Calculated properties

| Compound | Space group | System | Theory | Remark | Formation energy E_f [eV] |
|---|---|---|---|---|---|
| ZrSiS | Cmme | neutral Si vacancy, under +1.6% of biaxial strain in the (110) plane, 24-atom cell, from the pure elements | MACE-MPA-0 (machine-learned potential) | - | 1.89 |
| AlGa5Sb6 | P2 | neutral Ga vacancy (site 2 of 3), 24-atom cell, chemical potentials of the pure elements | PET-OMAD-S (machine-learned potential) | - | 2.13 |
| CSi3 | P-4m2 | neutral C vacancy, 32-atom supercell, Si-rich conditions | BLYP | doubtful: it includes the strain energy of another functional's geometry | 2.57 |
| CN2V3 | P-3m1 | neutral vanadium vacancy (next to 6 N), 24-atom cell, chemical potentials of the pure elements | rSCAN | doubtful: it includes the strain energy of another functional's geometry | 1.85 |
| elemental gallium (Ga) | Cmce | neutral interstitial Ga, 32-atom cell, chemical potentials of the pure elements | optB88-vdW | doubtful: it includes the strain energy of another functional's geometry | 1.22 |
| MoSe4Te4W3 | Cm | neutral interstitial Se, 24-atom cell, chemical potentials of the pure elements | PBE | doubtful: it includes the strain energy of another functional's geometry | 4.50 |
| rock-salt scandium(III) nitride | Fm-3m | neutral N vacancy, 32-atom supercell, Sc-rich conditions | PET-OMAD-S (machine-learned potential) | - | -0.35 |
| HfO8Sn3 | C2/m | neutral Sn vacancy (site 1 of 2), 36-atom cell, chemical potentials of the pure elements | SevenNet-l3i5 (machine-learned potential) | - | 11.43 |